First-principles data

DFT-LDA run on Nb₃Al₂C (#213), Ga_Al defect, 1 in 8 finished: substitution energy = 0.0 eV
DFT (PBEsol) run on (100) Pd₂Au₆Al surface (#12), 21.1 Å film finished: work function = 5.1 eV
vdW-DF3-opt2 run on Hf₃Zr₂TaN₆ (#156) finished: density of states within about 0.4 eV of the Fermi level = 0.285 states/eV per atom
DFT (PBEsol) run on Eu₂Hf₂O₇ (#227), Vac_Eu[0] defect, 44-atom cell finished: density of states within about 0.4 eV of the Fermi level = 0.751 states/eV per atom, spin polarisation near the Fermi level = 87.87 %, net spin moment of the cell = 39 μB, largest spin moment on one atom = 5.992 μB